Simulation summary

HSEsol run on Mo1 S1 Se1, freestanding sheet, two layers, parallel, S over Se (remark: doubtful) finished: electron affinity χ = 3.5 eV
HSE06@PBE run on InGaSeTe, sheet, two layers, parallel, Se over a hollow (remark: doubtful) finished: electron affinity χ = 4.3 eV
r2SCAN+rVV10 run on molybdenum disulphide, freestanding sheet, two layers, parallel, S over S finished: electron affinity χ = 4.2 eV
DFT (PBEsol) run on GeBi2SeTe3, sheet (remark: doubtful) finished: electron affinity χ = 4.0 eV
r2SCAN+D3(BJ) run on tin disulfide, freestanding sheet, two layers, parallel, S over Sn finished: electron affinity χ = 5.3 eV
PBE+D3(BJ) run on Ga2 S1 Se1, freestanding sheet (remark: doubtful) finished: electron affinity χ = 4.0 eV
DFT-LDA run on As1 Bi1 Se2 Te1, freestanding sheet, two layers, turned 180°, Te over Se (remark: doubtful) finished: electron affinity χ = 5.4 eV
PBE0@PBE run on Bi1 Sb1 Se2 Te1, freestanding sheet, two layers, turned 180°, Se over Sb finished: electron affinity χ = 4.2 eV